First-principles data

Q: What does DFT-HSE06 give for a Si dangling bond back-bonded to three Si atoms near the HfSiO4/Si(001) interface (0.5 Å into the Si from interface 2, the lower (001) face of Si against HfSiO4, total charge 0, reaction: Si• + HCl → Si-Cl + H) (remark: one path at one site in one model; the released atom ends up bonded, not free; not checked against measurements)?
A: The reaction energy, ΔE is -1.32 eV.

Q: What does DFT-HSE06 give for a Si dangling bond backed by two O and one Si near the SiO2/Si(111) interface (1.4 Å into the amorphous SiO2 from interface 1, total charge 0, reaction: Si• + HCl → Si-Cl + H) (remark: one path at one site in one model; the released atom ends up bonded, not free; an end point may not be fully relaxed; the path dips below its start; not checked against measurements)?
A: The reaction energy, ΔE is -1.24 eV.

Task: estimate the RPBE result for a Si dangling bond bonded to two C atoms and one N atom near the interface between nitrided SiO₂ and 4H-SiC(112̄0) (0.6 Å into the 4H-SiC from interface 1, total charge 0, reaction: Si• + H2O → Si-OH + H) (remark: one path at one site in one model; the bonds that change differ from those named; the reactants have a lower arrangement; not checked against measurements).
Answer: reaction energy, ΔE 0.20 eV

Task: estimate the HISS result for near-interface oxygen vacancy in a-Y2O3/a-SiO2 (1.3 Å into the amorphous Y2O3 from interface 1, total charge 0, reaction: among the atoms of the O vacancy + H2, a step that breaks Y-O, Y-H, Y-O and Y-H and forms Y-H, Y-O, Y-H and Y-H) (remark: one path at one site in one model; an end point may not be fully relaxed; the path dips below its end; not checked against measurements).
Answer: reaction energy, ΔE 0.19 eV

Q: What does DFT-HSE06 give for a Ge DB (Ge_2Si back-bonded) near SiO2/relaxed Si0.25Ge0.75(001) (0.5 Å into the Si0.25Ge0.75 from interface 2, total charge 0, reaction: Ge• + HCl → Ge-Cl + H) (remark: one path at one site in one model; the released atom ends up bonded, not free; an end point may not be fully relaxed; the path dips below its start; the reactants have a lower arrangement; not checked against measurements)?
A: The reaction energy, ΔE is -0.86 eV.

Task: estimate the DFT-r2SCAN result for an O vacancy near the interface of Al2SiO5 on GaN(0001) (1.1 Å into the amorphous Al2SiO5 from interface 2, the N face, (000-1), of GaN against Al2SiO5, total charge 0, reaction: among the atoms of the O vacancy + H2, a step that breaks Al-Si and H-H and forms Al-H, Al-H, Al-H, O-Si and Si-H) (remark: one path at one site in one model; not checked against measurements).
Answer: reaction energy, ΔE -0.20 eV

Q: What does HISS give for host Al-O bond close to the interface of an amorphous Al2O3 film on amorphous SiO2 (0.1 Å into the amorphous Al2O3 from interface 2, total charge 0, reaction: Al-O + H2 → Al-H + H-O) (remark: one path at one site in one model; the bonds that change differ from those named; not checked against measurements)?
A: The reaction energy, ΔE is 0.88 eV.

Task: estimate the RPBE result for a silicon dangling bond back-bonded to one oxygen and two germanium atoms near the interface of HfO2/SiO2 on Si0.75Ge0.25(001) biaxially strained to match silicon (0.4 Å into the Si0.75Ge0.25 from interface 4, the lower (001) face of Si0.75Ge0.25 against SiO2, total charge 0, reaction: Si• + HF → Si-F + H) (remark: one path at one site in one model; the released atom ends up bonded, not free; an end point may not be fully relaxed; the path dips below its start; not checked against measurements).
Answer: reaction energy, ΔE -1.03 eV